| Crystal | Symmetry | Method | Remark | ΔH_mix relative to AuCuIn2Te4 (I-4) and AuCuAl2Te4 (I-4) [meV atom⁻¹] |
|---|---|---|---|---|
| AuCuAlInTe4 | C2 | CAM-B3LYP | doubtful: it includes the strain energy of another functional's geometry | 3.932 |